Compound, Space group, Functional, Result, experiment
Nb2O9P2, Cmce, HSE06, calculated minimum vertical gap between the valence and conduction bands 1.73 eV, -
O8V3Zn, P2_1/m, r2SCAN+U, calculated minimum vertical gap between the valence and conduction bands 0.85 eV, -
FHMgO, Pnma, HSE06, calculated minimum vertical gap between the valence and conduction bands 6.89 eV; calculated band gap including spin-orbit coupling 6.89 eV, -
AgCd3PS6, Cc, HSE06, calculated minimum vertical gap between the valence and conduction bands 2.59 eV; calculated band gap including spin-orbit coupling 2.58 eV, -
AgF7Rb3, P4/mbm, HSE06, calculated minimum vertical gap between the valence and conduction bands 1.24 eV, -
O6OsRa2Sr, I4/m, HSE06, calculated minimum vertical gap between the valence and conduction bands 1.11 eV, -
Co2NiRb2S4, Fmmm, HSE06, calculated minimum vertical gap between the valence and conduction bands 2.32 eV, -
Cs5P5Se12, P-4, HSE06, calculated minimum vertical gap between the valence and conduction bands 2.40 eV; calculated band gap including spin-orbit coupling 2.20 eV, "optical gap 2.17 eV (approximate, absorption edge)"
Ge3O8Sr2, C2/m, GW (G₀W₀@r2SCAN), calculated minimum vertical gap between the valence and conduction bands 5.79 eV; quasiparticle weight at the valence band maximum 0.78; Z(CBM) 0.85; calculated band gap including spin-orbit coupling 5.43 eV; calculated minimum direct band gap with spin-orbit coupling 5.79 eV, -
B1 CdS, -, HSE06, calculated minimum vertical gap between the valence and conduction bands 2.78 eV; calculated band gap including spin-orbit coupling 1.22 eV, "CdS (P63mc): band gap 2.42 eV (bulk), band gap 2.4 eV (bulk)"
Cu4K2S9Sc4, C2/m, HSE06, calculated minimum vertical gap between the valence and conduction bands 1.80 eV; calculated band gap including spin-orbit coupling 1.61 eV, -
AgF3RbTl, P2_1/m, HSE06, calculated minimum vertical gap between the valence and conduction bands 3.02 eV; calculated band gap including spin-orbit coupling 2.25 eV; calculated minimum direct band gap with spin-orbit coupling 3.00 eV, -